Compound	Space group	System	Method	Remark	Result
α-magnesium silver antimonide	-	-	DFT-HSE06	-	near-Fermi-level density of states (DOS, window half-width ≈ 0.4 eV) 0.052 states/eV per atom
LaRu2Ge2	I4/mmm	-	PET-OMat-S (machine-learned potential)	-	mean atomic volume 19 Å³ per atom
Ca2ZnGa3Al4	P-4m2	Sn substituting for Ga (4-fold site), 1 in 12	DFT-r2SCAN	-	ΔE_sub 0.6 eV
Zr5Sn3S	P6_3/mcm, hexagonal	Sn_i⁰ center, calculated in a cell of 36 atoms	DFT-PBEsol	doubtful: the average over energy may be far from the value at the Fermi level itself, and can even change the other way	near-Fermi-level density of states (DOS, window half-width ≈ 0.4 eV) 0.483 states/eV per atom
vanadium aluminum carbide MAX phase	-	Zr_V center, 1 in every 16 substituted	DFT-PBEsol	-	ΔE_sub 0.5 eV
Ti4CSb2P	P-3m1, trigonal	O_i⁰ center, calculated in a cell of 32 atoms	SCAN+rVV10	-	near-Fermi-level density of states (DOS, window half-width ≈ 0.4 eV) 0.536 states/eV per atom
Cu3Sn	P63/mmc	-	DFT-r2SCAN	-	a 5.510 Å; cell parameter along the c axis 4.278 Å
KCaAs	P4/nmm, tetragonal	-	PET-OMAD-S (machine-learned potential)	-	GH 10.87 GPa; VRH-averaged elastic modulus E 28.08 GPa; C11 45.44 GPa; C12 3.26 GPa; C13 17.13 GPa; C33 36.16 GPa
Sn4GeS5Se5	Cm	sheet, 2 layers	r2SCAN+rVV10	-	cleavage energy Ecl 0.3 J/m2
La2Pd6Sn	P-3m1, trigonal	(10-10) slab, film thickness 9.9 Å	DFT-HSE06	doubtful	near-Fermi-level density of states (DOS, window half-width ≈ 0.2 eV) 0.484 states/eV per atom
ReAgF6	R-3, rhombohedral	Mn_Re center, 1 in every 4 substituted	HSE12s	-	M_tot per cell 8 Bohr magnetons; maximum site-projected spin moment 2.809 Bohr magnetons
Sc2AgGa2	C2/m, monoclinic	Zr_Sc center (next to 4 Ag and 6 Ga), 1 in every 12 substituted	DFT-r2SCAN	-	ΔE_sub 0.3 eV
TiCu9In2	C2/m, monoclinic	Ti_In⁰ center, calculated in a cell of 36 atoms	DFT-r2SCAN	-	near-Fermi-level density of states (DOS, window half-width ≈ 0.4 eV) 0.554 states/eV per atom
Ag4BiSb	F-43m, cubic	Ge_Bi center, 1 in every 4 substituted	DFT-r2SCAN	-	ΔE_sub 0.4 eV
Co7Ge2Si2	P3m1, trigonal	-	PBEsol+DMFT	-	maximum long-time d-shell magnetic moment in the paramagnetic phase 0.505 Bohr magnetons; largest instantaneous d-shell moment m_inst 1.489 Bohr magnetons
Bi3AsSe2	C2/c, monoclinic	-	DFT-HSE06	-	near-Fermi-level density of states (DOS, window half-width ≈ 0.4 eV) 0.495 states/eV per atom